Calculated properties

r²SCAN+D4, averaged at 300 K gives YSI in Pmmn a mean hole effective mass m_h* of 0.98 m0.
r²SCAN+rVV10 gives Mo2SBr2 in Cmcm a conduction-band effective mass of 1.39 m0.